First-principles data

PBEsol+DMFT gives C₄HfNbTaW [Cm] a computed energy gap of 0.00 eV. HSE12 predicts that C₁₀H₁₈Br₂N₄Te₂Sn [P1̄] has a computed E_g^dir of 4.160 eV. MACE-MPA-0 (machine-learned potential) predicts that ReCu2Zn [P4/mmm] has an atomic volume of 13.1 Å^3/atom. r²SCAN gives Ni₄Si₃V [Cmm2] a frequency of the lowest Γ-point optical mode (negative values denote imaginary frequencies) of 85.90 cm⁻¹. RS-DDH predicts that BiO₆Pb₂Sc [Fm3̄m] has a computed energy gap of 3.64 eV. PBEsol+DMFT gives ordered Hf₂NiAs₀.₇₅P₀.₂₅ [Cm] (biaxially strained by +0.75% in the (001) plane) a computed energy gap of 0.00 eV. HSE06 gives ordered Rb₀.₅Cs₀.₅AgTe [P3̄m1] a computed E_g^dir of 1.337 eV. r2SCAN+rVV10 predicts that CFeGaLa₂ [P4/mmm] has a ΔE_f of -0.28 eV/atom.